First-principles data

formula & space group & theory & atomic volume [Å3/atom] \\
\hline
ordered Mg$_{0.6}$Cd$_{0.4}$ & P4/mbm & r²SCAN & 22.1 \\